First-principles data

## Hf2ZrTi2S10 (C2/m), sheet, 1 layer
r2SCAN+D3(BJ) results
cleavage energy Ecl: 0.36 J/m2

## BiSbSe3 (Pmn2_1), 2D sheet, 2 layers
rVV10 results
cleavage energy Ecl: 0.48 J/m2

## WMo4S10 (Cm), sheet, 2 layers
r2SCAN+D3(BJ) results
cleavage energy Ecl: 0.47 J/m2

## CoBr2 (cobalt bromide) (P-3m1), 2D sheet, 4 layers
rVV10 results
cleavage energy Ecl: 0.32 J/m2

## SnZnS2 (P6_3mc), 2D sheet, 2 layers
rVV10 results
cleavage energy Ecl: 1.04 J/m2

## Ag2HfCl6 (P-31m), sheet, 1 layer
r2SCAN+D3(BJ) results
cleavage energy Ecl: 0.19 J/m2

## kermesite (Sb2OS2) (P-1), sheet, 2 layers
rev-vdW-DF2 results
cleavage energy Ecl: 0.43 J/m2

## Hf3ZrS8 (R-3m), 2D sheet, 2 layers
rev-vdW-DF2 results
cleavage energy Ecl: 0.29 J/m2